Formula & System & Functional & Remark & Result \\
\hline
Ca/Hf co-substituted wurtzite GaN with cation-site fractions of 16.7% Ca and 16.7% Hf & (0001) growth plane, +2% biaxial strain, disorder represented by a single quasi-random Ga$_{32}$Ca$_8$Hf$_8$N$_{48}$ supercell & PBEsol & not checked against measurements & longitudinal sound speed along c at open circuit 5.76 km/s \\
N_O in amorphous In-Ga-Zn-O (In:Ga:Zn = 1:4:1) & at an O site with original bond lengths of 1.87 and 2.10 Å (Ga–O) and 2.18 Å (In–O) & HSE06 (relaxed in HSE06) & a learned potential made the glass; not checked against measurements, and a related check on crystals missed; one site in one model & effective correlation energy U 1.18 eV \\
anatase TiO2 with 1 La for Ti and 1 Sb for Ti in 8 formula units & lowest arrangement found, stress-free, space group P1, the ideal anatase cell's axes a ≤ b & PBEsol & the same calculation in r2SCAN+rVV10 missed its lab check; the cell is polar, so this may be a frozen ferroelectric's response & soft-mode frequency along a 243 cm-1; soft-mode frequency along b 41 cm-1; soft-mode frequency along c 236 cm-1; soft-mode share of the ionic permittivity along a 0.14; soft-mode share of the ionic permittivity along b 0.30; soft-mode share of the ionic permittivity along c 0.11 \\
amorphous Si3N4 with 4.3 NH2 and 4.3 NH per nm² & reaction NH2* + benzaldehyde → N=C7H6* + H2O, 1.16 nm² cell, gas at 10 Pa & transition-state theory on HSE06-D3(BJ)//r²SCAN+rVV10 & r2SCAN+rVV10 missed its lab check on sticking probabilities; its edge-sharing tetrahedra may be unusually reactive; one patch of a glass that a learned potential made; the saddle may be that of another motion; the slab has a lower form; with estimated vibrations & log10 of the net rate per site in s⁻¹, ignoring competing reactions (150 °C) -13.7; log10 of the net rate per site in s⁻¹, ignoring competing reactions (250 °C) -11.7; log10 of the net rate per site in s⁻¹, ignoring competing reactions (350 °C) -10.3; log10 of the net rate per site in s⁻¹, ignoring competing reactions (450 °C) -9.3 \\
elementary step CH$_2$CHCHCH$_2$* + O* → CH$_2$CHCHCH* + OH* on Ru(10$\bar{1}$5) & - & harmonic transition-state theory on RPBE//rev-vdW-DF2 & - & log10 of the forward rate constant in s⁻¹ (200 °C, per site at unit coverages) -9.2; log10 of the forward rate constant in s⁻¹ (300 °C, per site at unit coverages) -5.4; log10 of the forward rate constant in s⁻¹ (400 °C, per site at unit coverages) -2.7; log10 of the backward rate constant in s⁻¹ (300 °C, per site at unit coverages) 2.4 \\
reduced-density amorphous InGaZnO$_4$ (ρ = 4.75 g cm⁻³) & O atom (bonded to 1 In, 1 Ga and 1 Zn; 3.74 Å from the defect) at interstitial H (charge +1; as a hydroxyl; nearest metals Ga at 2.4 Å, In at 2.7 Å, Zn at 2.9 Å, In at 2.9 Å and Zn at 3.2 Å) & LAK on r²SCAN geometries & such values missed their lab check; a learned potential made the glass & quadrupole coupling C_Q of ¹⁷O 4.53 MHz \\
pristine TiN(100) & reaction [C2H6N]* + Ru(C6H6)(chd) → [C2H6N]Ru(C6H6)* + chd (Ru(C6H6)(chd) = (benzene)(1,3-cyclohexadiene)ruthenium) at a full inhibitor layer of bis(dimethylamino)dimethylsilane (bound by SiMe2(NMe2)2 → SiC4H12N* + C2H6N*; 1.1 per nm²), less one molecule per cell,, supercell area 1.78 nm², p$_{gas}$ = 10 Pa & transition-state theory on r²SCAN+rVV10 & not checked against measurements; from a constrained structure, not a true saddle; its electronic state is in doubt; the final products' energy is unknown; with estimated vibrations & log10 of the net rate per site in s⁻¹, ignoring competing reactions (150 °C) -36.6; log10 of the net rate per site in s⁻¹, ignoring competing reactions (250 °C) -29.8; log10 of the net rate per site in s⁻¹, ignoring competing reactions (350 °C) -25.2 \\
aqueous cleavage of the Si-N bond of Si(OSi(OH)3)(OH)2-NHSiH3 (a cluster model of nitride with silica on it) by F⁻ & extra explicit waters: 3, etchant: 1 M, mechanism: associative & PBE0-D3(BJ)/SMD//B3LYP-D4 & this method missed its lab check & Gibbs energy of the reactant complex relative to the separated reactants (25 °C) -6.4 kJ/mol; Gibbs energy of the first transition state relative to the separated reactants (Si-F forms, 25 °C) 31.6 kJ/mol; Gibbs energy of the first intermediate relative to the separated reactants (adduct, 25 °C) 20.5 kJ/mol; Gibbs energy of the second transition state relative to the separated reactants (2 H transfers, 25 °C) 49.4 kJ/mol; Gibbs energy of the second intermediate relative to the separated reactants (adduct, 25 °C) 25.9 kJ/mol; Gibbs energy of the third transition state relative to the separated reactants (Si-N breaks, 25 °C) 35.0 kJ/mol \\